First-principles data

Sr2TiTaO6 [P4/mmm]
functional: DFT (PBE)
density: 6.428 g/cm³
mean distance to the nearest neighbour: 2.148 Å
lattice constant a: 4.010 Å
lattice constant c: 8.033 Å
mean distance from the Ta site to its 6 nearest neighbours: 2.004 Å

ReSnS3Se [P3m1, No. 156]
functional: rev-vdW-DF2
density: 6.247 g/cm³
mean distance to the nearest neighbour: 2.519 Å
lattice constant a: 3.569 Å
lattice constant c: 11.57 Å
mean distance from the Re site to its 6 nearest neighbours: 2.440 Å

Al8GaInP10 [Cm, No. 8]
functional: DFT (PBE)
density: 2.761 g/cm³
mean distance to the nearest neighbour: 2.387 Å
lattice constant a: 20.38 Å
lattice constant b: 3.928 Å
lattice constant c: 11.09 Å
β of the conventional cell: 105.8 °

GaB5N5Sb [P3m1, No. 156]
functional: r2SCAN+rVV10
density: 4.342 g/cm³
mean distance to the nearest neighbour: 1.731 Å
lattice constant a: 2.657 Å
lattice constant c: 19.74 Å
mean distance from the Sb site to its 3 nearest neighbours: 2.589 Å

zincblende GaAs
functional: DFT (PBEsol)
density: 5.295 g/cm³
mean distance to the nearest neighbour: 2.451 Å
lattice constant a: 5.661 Å
mean distance from the As site to its 4 nearest neighbours: 2.451 Å
measured: density = 5318 kg/m³ (sphalerite), a = 5.65 Å (zincblende, 298 K)

Pb3S2Te [Cmcm, No. 63]
functional: DFT-LDA
density: 8.151 g/cm³
mean distance to the nearest neighbour: 2.902 Å
lattice constant a: 6.067 Å
lattice constant b: 18.02 Å
lattice constant c: 6.060 Å

WVO5 [Cc, No. 9]
functional: DFT (PBE)
density: 6.561 g/cm³
mean distance to the nearest neighbour: 1.820 Å
lattice constant a: 12.48 Å
lattice constant b: 4.843 Å
lattice constant c: 5.417 Å
β of the conventional cell: 103.2 °

Pb5Ge2Si5 [Pmm2, No. 25]
functional: DFT (PBEsol)
density: 6.493 g/cm³
mean distance to the nearest neighbour: 2.576 Å
lattice constant a: 4.192 Å
lattice constant b: 4.313 Å
lattice constant c: 18.70 Å
mean distance from the Pb site to its 4 nearest neighbours: 2.734 Å

NbTiPb2O6 [P4/mmm, No. 123]
functional: DFT (PBE)
density: 8.262 g/cm³
mean distance to the nearest neighbour: 2.157 Å
lattice constant a: 4.030 Å
lattice constant c: 8.057 Å
mean distance from the Ti site to its 6 nearest neighbours: 2.011 Å

Cd2SeTe [R3m, No. 160]
functional: DFT (r2SCAN)
density: 5.596 g/cm³
mean distance to the nearest neighbour: 2.705 Å
lattice constant a: 4.490 Å
lattice constant c: 22.00 Å
shortest distance from Cd to another atom: 2.655 Å

CuCo2 [P-3m1, No. 164]
functional: DFT (PBE)
density: 8.923 g/cm³
mean distance to the nearest neighbour: 2.449 Å
lattice constant a: 2.505 Å
lattice constant c: 6.214 Å
mean distance from the Co site to its 12 nearest neighbours: 2.502 Å

Al4As3 [R-3m, No. 166]
functional: DFT (PBEsol)
density: 4.239 g/cm³
mean distance to the nearest neighbour: 2.585 Å
lattice constant a: 3.740 Å
lattice constant c: 32.27 Å
mean distance from the Al site to its first shell of neighbours: 2.613 Å

Nb4Al3C6 [P63/mmc]
functional: DFT (PBEsol)
density: 6.064 g/cm³
mean distance to the nearest neighbour: 2.097 Å
lattice constant a: 3.232 Å
lattice constant c: 31.77 Å
mean distance from the Nb site to its 6 nearest neighbours: 2.276 Å

FeNbAs2Cl2 [P-6m2], spins alternating (0001) planes
functional: PBE+D3(BJ)
density: 5.725 g/cm³
mean distance to the nearest neighbour: 2.462 Å

SnIn2CdO6 [P-6m2, No. 187]
functional: DFT (r2SCAN)
density: 6.721 g/cm³
mean distance to the nearest neighbour: 2.069 Å
lattice constant a: 3.557 Å
lattice constant c: 12.55 Å
mean distance from the Sn site to its 5 nearest neighbours: 2.022 Å

W2HfN3 [P-3m1, No. 164]
functional: DFT (PBEsol)
density: 15.60 g/cm³
mean distance to the nearest neighbour: 2.160 Å
lattice constant a: 3.067 Å
lattice constant c: 7.683 Å
mean distance from the W site to its 6 nearest neighbours: 2.179 Å

Zn2FeLa [P4/mmm, No. 123]
functional: DFT (PBEsol)
remark: not the ground state
density: 7.650 g/cm³
mean distance to the nearest neighbour: 2.681 Å
lattice constant a: 3.190 Å
lattice constant c: 6.944 Å
mean distance from the Fe site to its 8 nearest neighbours: 2.576 Å

Pb2Ru3Se2 [R-3m, No. 166]
functional: DFT (r2SCAN)
density: 10.52 g/cm³
mean distance to the nearest neighbour: 2.565 Å
lattice constant a: 5.752 Å
lattice constant c: 14.48 Å
mean distance from the Ru site to its 2 nearest neighbours: 2.431 Å

Nb2SeS [P-6m2, No. 187]
functional: DFT (PBEsol)
density: 7.621 g/cm³
mean distance to the nearest neighbour: 2.523 Å
lattice constant a: 3.311 Å
lattice constant c: 6.811 Å
mean distance from the Nb site to its 6 nearest neighbours: 2.562 Å

TlRu2Li [I4/mmm, No. 139]
functional: DFT (PBE)
density: 10.84 g/cm³
mean distance to the nearest neighbour: 2.694 Å
lattice constant a: 3.810 Å
lattice constant c: 8.731 Å
mean distance from the Ru site to its 12 nearest neighbours: 2.829 Å

BeCd3S2Se2 [Cmm2, No. 35]
functional: DFT (PBEsol)
density: 5.095 g/cm³
mean distance to the nearest neighbour: 2.317 Å
lattice constant a: 8.001 Å
lattice constant b: 8.125 Å
lattice constant c: 5.698 Å
mean distance from the Be site to its 4 nearest neighbours: 2.199 Å

zincblende MgO
functional: DFT (r2SCAN)
density: 2.827 g/cm³
mean distance to the nearest neighbour: 1.974 Å
lattice constant a: 4.558 Å
shortest distance from Mg to another atom: 1.974 Å
measured: MgO (Fm-3m): density = 3.5 g/cm³ (theoretical density)

CuAu-ordered InGaP2 [P-4m2]
functional: DFT (PBEsol)
density: 4.519 g/cm³
mean distance to the nearest neighbour: 2.417 Å
lattice constant a: 3.990 Å
lattice constant c: 5.689 Å
mean distance from the P site to its 4 nearest neighbours: 2.452 Å

CsCl-type ScRu
functional: DFT (PBE)
density: 7.313 g/cm³
mean distance to the nearest neighbour: 2.782 Å
lattice constant a: 3.213 Å
mean distance from the Sc site to its 8 nearest neighbours: 2.782 Å
measured: density = 7.4 g/cm³ (B2), a = 3.203 Å (CsCl type)

VTiO4 [Pmn21, No. 31]
functional: DFT (PBE)
density: 3.924 g/cm³
mean distance to the nearest neighbour: 1.875 Å
lattice constant a: 3.843 Å
lattice constant b: 3.708 Å
lattice constant c: 9.670 Å

Re2STe3 [P3m1, No. 156]
functional: rev-vdW-DF2
density: 9.447 g/cm³
mean distance to the nearest neighbour: 2.608 Å
lattice constant a: 3.474 Å
lattice constant c: 13.24 Å
mean distance from the Re site to its 6 nearest neighbours: 2.637 Å

CdPbTe2 [Fd-3m, No. 227]
functional: DFT (PBEsol)
density: 7.933 g/cm³
mean distance to the nearest neighbour: 3.066 Å
lattice constant a: 12.44 Å

PtOS [P4/nmm, No. 129]
functional: PBE+D3(BJ)
density: 10.69 g/cm³
mean distance to the nearest neighbour: 2.280 Å
lattice constant a: 3.594 Å
lattice constant c: 5.848 Å
mean distance from the Pt site to its 4 nearest neighbours: 2.277 Å

TiSnMg2O6 [Pmm2, No. 25]
functional: DFT (PBEsol)
density: 3.946 g/cm³
mean distance to the nearest neighbour: 1.926 Å
lattice constant a: 3.700 Å
lattice constant b: 7.408 Å
lattice constant c: 4.778 Å
mean distance from the Mg site to its 12 nearest neighbours: 2.700 Å

Sn2HfN4 [Pm, No. 6]
functional: DFT (PBE)
density: 6.718 g/cm³
mean distance to the nearest neighbour: 2.055 Å
lattice constant a: 8.538 Å
lattice constant b: 3.496 Å
lattice constant c: 8.781 Å
β of the conventional cell: 117.1 °

Zr2S3Se [P-3m1]
functional: PBE+D3(BJ)
density: 4.459 g/cm³
mean distance to the nearest neighbour: 2.594 Å
lattice constant a: 3.573 Å
lattice constant c: 24.09 Å
mean distance from the Zr site to its 6 nearest neighbours: 2.607 Å

rock-salt SiC [Fm-3m]
functional: DFT (PBE)
density: 3.983 g/cm³
mean distance to the nearest neighbour: 2.029 Å
lattice constant a: 4.059 Å
shortest distance from Si to another atom: 2.029 Å
measured: SiC (4-layer polytype, P63mc): density = 3.2 g/cm³ (ceramic, sintered, mixed 4H/6H, powder with 1.69 wt% O)